{"formula": "Sc5AgSe8", "sg": "F-43m, no. 216", "xc": "PET-OMat-S (machine-learned potential)", "E_form [eV/atom]": -1.49}
{"formula": "Hf3Co2Cu", "sg": "P4/mmm, no. 123", "case": "point defect Pd_Cu, 1 in 4", "xc": "BEEF-vdW", "remark": "doubtful: it includes the strain energy of another functional's geometry", "substitution energy [eV]": -1.05}
{"formula": "TiAg4", "sg": "I4/m", "xc": "OFR2", "remark": "doubtful: the average over energy may be far from the value at the Fermi level itself, and can even change the other way", "DOS near E_F (about ±0.2 eV) [states/eV per atom]": 0.660}
{"formula": "Ca3Ag2Zn", "sg": "P4/mmm", "case": "(110) surface, 7.7 Å film", "xc": "DFT-r2SCAN", "work function Φ [eV]": 2.96}
{"formula": "PdNiGa", "sg": "P4/nmm, no. 129", "xc": "DFT-HSE06", "DOS near E_F (about ±0.4 eV) [states/eV per atom]": 0.367}
{"formula": "dicobalt germanide", "sg": "P4/nmm, no. 129", "case": "neutral point defect B_i, 24-atom cell, Co-rich", "xc": "BEEF-vdW", "remark": "doubtful: it includes the strain energy of another functional's geometry", "formation energy E_f [eV]": 0.95}
{"formula": "Ba2Se3(110) surface", "sg": "I4_1md, no. 109", "case": "12.8 Å film", "xc": "PET-MAD-S 1.6+D3(BJ) (machine-learned potential)", "specific surface energy [J/m^2]": 0.53}
{"formula": "Nb6WRh", "sg": "I4/mmm, no. 139", "case": "point defect Pt_Rh, 1 in 4", "xc": "DFT-HSE06", "DOS near E_F (about ±0.4 eV) [states/eV per atom]": 0.579}